{"compound": "A-type Y2O3", "space_group": "P-3m1, trigonal", "system": "under biaxial strain of +1% in the (0001) plane, other dimensions fixed", "method": "PBEsol", "hole mass (harmonic mean over directions) [m_e]": 0.881}
{"compound": "In2TeS", "space_group": "Fmmm, orthorhombic", "method": "PET-OMat-S (machine-learned potential)", "volume [Å³ per atom]": 30.7}
{"compound": "Pb2GeS3", "space_group": "P-3m1, trigonal", "method": "SevenNet-l3i5 (machine-learned potential)", "formation energy [eV per atom]": -0.41}
{"compound": "AuTe2Cl", "space_group": "Cmcm, orthorhombic", "method": "r²SCAN+D3(BJ)", "remark": "doubtful", "density of states within about 0.2 eV of the Fermi level [states/eV per atom]": 0.072}
{"compound": "SrYCoO4", "space_group": "Cmmm, orthorhombic", "system": "Amm2 configuration, 67% heteroatomic pairs", "method": "r²SCAN", "remark": "doubtful", "density of states within about 0.4 eV of the Fermi level [states/eV per atom]": 0.221, "spin polarisation near the Fermi level [%]": -69.07, "largest spin moment on one atom [μB]": 2.744}
{"compound": "marcasite-type RuAs2", "space_group": "Pnnm, orthorhombic", "system": "under 16 GPa", "method": "PBE", "theoretical band gap [eV]": 0.40, "expt.": "RuAs2 (Pnnm) at ambient pressure: band gap = 0.8 eV"}
{"compound": "CuInSn", "space_group": "P3m1", "method": "PBEsol", "remark": "doubtful: it includes the strain energy of another functional's geometry", "formation energy [eV per atom]": 0.09}
{"compound": "Ta2W3CN4", "space_group": "I4/mmm, tetragonal", "system": "at the lattice parameters of Ta2Nb3CN4", "method": "PBE", "theoretical band gap [eV]": 0.00}